orthorhombic NiTaB₂ (No. 62), r2SCAN structure, axes b < a < c
functional: LAK
a-axis ρ₀λ figure of merit in the constant-mean-free-path approximation: 14.6 ×10⁻¹⁶ Ω m²
ρ₀λ product along b (constant mean free path approximation): 20.9 ×10⁻¹⁶ Ω m²
ρλ along the c axis at constant λ: 51.4 ×10⁻¹⁶ Ω m²
product of bulk resistivity and electron mean free path ρ_0λ (constant λ, conductivity averaged over directions): 22.1 ×10⁻¹⁶ Ω m²

cubic Pt₄BaGe₁₂ (No. 204), r2SCAN structure
functional: r2SCAN+SOC
product of bulk resistivity and electron mean free path, ρ₀λ, for constant mean free path: 21.7 ×10⁻¹⁶ Ω m²

hexagonal Ta₉Ni₂S₆ (No. 189), r2SCAN structure
functional: HSE06
a-axis ρ₀λ figure of merit in the constant-mean-free-path approximation: 142 ×10⁻¹⁶ Ω m²
ρλ along the c axis at constant λ: 23.1 ×10⁻¹⁶ Ω m²
product of bulk resistivity and electron mean free path ρ_0λ (constant λ, conductivity averaged over directions): 52.3 ×10⁻¹⁶ Ω m²

SrGa2H2 (P-3m1), r2SCAN structure
functional: r2SCAN
remark: its Fermi surface is small, so slight doping could change this greatly
a-axis ρ₀λ figure of merit in the constant-mean-free-path approximation: 167 ×10⁻¹⁶ Ω m²
ρλ along the c axis at constant λ: 209 ×10⁻¹⁶ Ω m²
product of bulk resistivity and electron mean free path ρ_0λ (constant λ, conductivity averaged over directions): 179 ×10⁻¹⁶ Ω m²

cubic SnAuMgLi (No. 216), r2SCAN structure
functional: HSE06
remark: the lattice has imaginary phonons at 295 K in one or more functionals
product of bulk resistivity and electron mean free path, ρ₀λ, for constant mean free path: 30.1 ×10⁻¹⁶ Ω m²

Ru2P (Pnma), r2SCAN structure, axes b < a < c
functional: r2SCAN
a-axis ρ₀λ figure of merit in the constant-mean-free-path approximation: 18.1 ×10⁻¹⁶ Ω m²
ρ₀λ product along b (constant mean free path approximation): 22.6 ×10⁻¹⁶ Ω m²
ρλ along the c axis at constant λ: 22.7 ×10⁻¹⁶ Ω m²
product of bulk resistivity and electron mean free path ρ_0λ (constant λ, conductivity averaged over directions): 20.9 ×10⁻¹⁶ Ω m²

hexagonal NiLaP (No. 194), r2SCAN structure
functional: PBEsol
a-axis ρ₀λ figure of merit in the constant-mean-free-path approximation: 19.2 ×10⁻¹⁶ Ω m²
ρλ along the c axis at constant λ: 68.5 ×10⁻¹⁶ Ω m²
product of bulk resistivity and electron mean free path ρ_0λ (constant λ, conductivity averaged over directions): 25.3 ×10⁻¹⁶ Ω m²

L1₂-ordered AgPt₃
functional: HSE06
remark: not checked against measurements
product of bulk resistivity and electron mean free path, ρ₀λ, for constant mean free path: 7.24 ×10⁻¹⁶ Ω m²

monoclinic Bi₂Rh (No. 14), r2SCAN structure, axes b < a < c
functional: r2SCAN
product of bulk resistivity and electron mean free path ρ_0λ (constant λ, conductivity averaged over directions): 58.7 ×10⁻¹⁶ Ω m²

Y3Pd2 (R-3), r2SCAN structure
functional: r2SCAN
remark: a lower, magnetic state may exist
a-axis ρ₀λ figure of merit in the constant-mean-free-path approximation: 30.6 ×10⁻¹⁶ Ω m²
ρλ along the c axis at constant λ: 21.8 ×10⁻¹⁶ Ω m²
product of bulk resistivity and electron mean free path ρ_0λ (constant λ, conductivity averaged over directions): 27.0 ×10⁻¹⁶ Ω m²

Nb4N5 (I4/m), r2SCAN structure
functional: r2SCAN+SOC
a-axis ρ₀λ figure of merit in the constant-mean-free-path approximation: 35.1 ×10⁻¹⁶ Ω m²
ρλ along the c axis at constant λ: 7.12 ×10⁻¹⁶ Ω m²
product of bulk resistivity and electron mean free path ρ_0λ (constant λ, conductivity averaged over directions): 15.2 ×10⁻¹⁶ Ω m²

B2 AuCd (Pm-3m), r2SCAN structure
functional: LAK
remark: the lattice has imaginary phonons at 295 K in one or more functionals
product of bulk resistivity and electron mean free path, ρ₀λ, for constant mean free path: 9.34 ×10⁻¹⁶ Ω m²

SrNi2Ge2 (I4/mmm), r2SCAN structure
functional: HSE06
a-axis ρ₀λ figure of merit in the constant-mean-free-path approximation: 9.30 ×10⁻¹⁶ Ω m²
ρλ along the c axis at constant λ: 14.3 ×10⁻¹⁶ Ω m²
product of bulk resistivity and electron mean free path ρ_0λ (constant λ, conductivity averaged over directions): 10.5 ×10⁻¹⁶ Ω m²

ZrCuSiP (P4/nmm), r2SCAN structure
functional: r2SCAN+SOC
a-axis ρ₀λ figure of merit in the constant-mean-free-path approximation: 26.3 ×10⁻¹⁶ Ω m²
ρλ along the c axis at constant λ: 56.9 ×10⁻¹⁶ Ω m²
product of bulk resistivity and electron mean free path ρ_0λ (constant λ, conductivity averaged over directions): 32.0 ×10⁻¹⁶ Ω m²

orthorhombic Hg₂Cs (No. 74), r2SCAN structure, axes a < b < c
functional: r2SCAN+SOC
a-axis ρ₀λ figure of merit in the constant-mean-free-path approximation: 27.2 ×10⁻¹⁶ Ω m²
ρ₀λ product along b (constant mean free path approximation): 35.9 ×10⁻¹⁶ Ω m²
ρλ along the c axis at constant λ: 40.2 ×10⁻¹⁶ Ω m²
product of bulk resistivity and electron mean free path ρ_0λ (constant λ, conductivity averaged over directions): 33.5 ×10⁻¹⁶ Ω m²

orthorhombic SnSr (No. 63), r2SCAN structure, axes c < a < b
functional: HSE06
a-axis ρ₀λ figure of merit in the constant-mean-free-path approximation: 41.4 ×10⁻¹⁶ Ω m²
ρ₀λ product along b (constant mean free path approximation): 78.8 ×10⁻¹⁶ Ω m²
ρλ along the c axis at constant λ: 29.5 ×10⁻¹⁶ Ω m²
product of bulk resistivity and electron mean free path ρ_0λ (constant λ, conductivity averaged over directions): 42.4 ×10⁻¹⁶ Ω m²

hexagonal Rh₂YSi (No. 194), r2SCAN structure
functional: LAK
a-axis ρ₀λ figure of merit in the constant-mean-free-path approximation: 63.8 ×10⁻¹⁶ Ω m²
ρλ along the c axis at constant λ: 11.7 ×10⁻¹⁶ Ω m²
product of bulk resistivity and electron mean free path ρ_0λ (constant λ, conductivity averaged over directions): 25.8 ×10⁻¹⁶ Ω m²

orthorhombic SnTiSb (No. 70), r2SCAN structure, axes a < b < c
functional: LAK
a-axis ρ₀λ figure of merit in the constant-mean-free-path approximation: 19.6 ×10⁻¹⁶ Ω m²
ρ₀λ product along b (constant mean free path approximation): 18.4 ×10⁻¹⁶ Ω m²
ρλ along the c axis at constant λ: 26.2 ×10⁻¹⁶ Ω m²
product of bulk resistivity and electron mean free path ρ_0λ (constant λ, conductivity averaged over directions): 20.9 ×10⁻¹⁶ Ω m²

hexagonal Cd₂Lu (No. 191)
functional: HSE06
remark: not checked against measurements; the lattice has imaginary phonons at 295 K in one or more functionals
a-axis ρ₀λ figure of merit in the constant-mean-free-path approximation: 13.0 ×10⁻¹⁶ Ω m²
ρλ along the c axis at constant λ: 7.72 ×10⁻¹⁶ Ω m²
ρλ averaged over directions at constant λ: 10.6 ×10⁻¹⁶ Ω m²

orthorhombic Rh₃Li₂B₂ (No. 55), r2SCAN structure, axes c < a < b
functional: PBEsol
a-axis ρ₀λ figure of merit in the constant-mean-free-path approximation: 23.5 ×10⁻¹⁶ Ω m²
ρ₀λ product along b (constant mean free path approximation): 27.0 ×10⁻¹⁶ Ω m²
ρλ along the c axis at constant λ: 18.2 ×10⁻¹⁶ Ω m²
product of bulk resistivity and electron mean free path ρ_0λ (constant λ, conductivity averaged over directions): 22.3 ×10⁻¹⁶ Ω m²

fluorite-type lanthanum dihydride, r2SCAN structure
functional: r2SCAN
product of bulk resistivity and electron mean free path, ρ₀λ, for constant mean free path: 17.4 ×10⁻¹⁶ Ω m²

tetragonal IrBaGe₃ (No. 107), r2SCAN structure
functional: r2SCAN
a-axis ρ₀λ figure of merit in the constant-mean-free-path approximation: 24.8 ×10⁻¹⁶ Ω m²
ρλ along the c axis at constant λ: 15.6 ×10⁻¹⁶ Ω m²
product of bulk resistivity and electron mean free path ρ_0λ (constant λ, conductivity averaged over directions): 20.7 ×10⁻¹⁶ Ω m²

L12 Cu₃Pd (No. 221)
functional: PBEsol
remark: not checked against measurements
product of bulk resistivity and electron mean free path, ρ₀λ, for constant mean free path: 8.05 ×10⁻¹⁶ Ω m²

trigonal Pb₂Li₇ (No. 164), r2SCAN structure
functional: r2SCAN
a-axis ρ₀λ figure of merit in the constant-mean-free-path approximation: 20.2 ×10⁻¹⁶ Ω m²
ρλ along the c axis at constant λ: 41.0 ×10⁻¹⁶ Ω m²
product of bulk resistivity and electron mean free path ρ_0λ (constant λ, conductivity averaged over directions): 24.3 ×10⁻¹⁶ Ω m²

monoclinic RhNb (No. 10), r2SCAN structure, axes b < a < c
functional: r2SCAN+SOC
remark: the lattice has imaginary phonons at 295 K in one or more functionals
product of bulk resistivity and electron mean free path ρ_0λ (constant λ, conductivity averaged over directions): 7.89 ×10⁻¹⁶ Ω m²

shandite-type Tl₂Rh₃S₂, r2SCAN structure
functional: HSE06
a-axis ρ₀λ figure of merit in the constant-mean-free-path approximation: 20.1 ×10⁻¹⁶ Ω m²
ρλ along the c axis at constant λ: 18.8 ×10⁻¹⁶ Ω m²
product of bulk resistivity and electron mean free path ρ_0λ (constant λ, conductivity averaged over directions): 19.6 ×10⁻¹⁶ Ω m²

D023 zirconium trialuminide, r2SCAN structure
functional: r2SCAN+SOC
a-axis ρ₀λ figure of merit in the constant-mean-free-path approximation: 16.3 ×10⁻¹⁶ Ω m²
ρλ along the c axis at constant λ: 30.4 ×10⁻¹⁶ Ω m²
product of bulk resistivity and electron mean free path ρ_0λ (constant λ, conductivity averaged over directions): 19.2 ×10⁻¹⁶ Ω m²

tetragonal W₂N (ditungsten nitride) (No. 141)
functional: RPBE
remark: not checked against measurements; the phonons aren't converged; the lattice has imaginary phonons at 295 K in one or more functionals
a-axis ρ₀λ figure of merit in the constant-mean-free-path approximation: 7.99 ×10⁻¹⁶ Ω m²
ρλ along the c axis at constant λ: 9.79 ×10⁻¹⁶ Ω m²
ρλ averaged over directions at constant λ: 8.52 ×10⁻¹⁶ Ω m²

cubic Ta₃Sb (No. 223), r2SCAN structure
functional: HSE06
product of bulk resistivity and electron mean free path, ρ₀λ, for constant mean free path: 31.4 ×10⁻¹⁶ Ω m²

monoclinic Pt₃Ta (No. 11), r2SCAN structure, axes a < b < c
functional: HSE06
product of bulk resistivity and electron mean free path ρ_0λ (constant λ, conductivity averaged over directions): 31.8 ×10⁻¹⁶ Ω m²

hexagonal GaZnY (No. 194), r2SCAN structure
functional: PBEsol
a-axis ρ₀λ figure of merit in the constant-mean-free-path approximation: 16.8 ×10⁻¹⁶ Ω m²
ρλ along the c axis at constant λ: 27.6 ×10⁻¹⁶ Ω m²
product of bulk resistivity and electron mean free path ρ_0λ (constant λ, conductivity averaged over directions): 19.3 ×10⁻¹⁶ Ω m²

hexagonal Pb₃InZr₅ (No. 193), r2SCAN structure
functional: r2SCAN
a-axis ρ₀λ figure of merit in the constant-mean-free-path approximation: 37.6 ×10⁻¹⁶ Ω m²
ρλ along the c axis at constant λ: 14.5 ×10⁻¹⁶ Ω m²
product of bulk resistivity and electron mean free path ρ_0λ (constant λ, conductivity averaged over directions): 24.6 ×10⁻¹⁶ Ω m²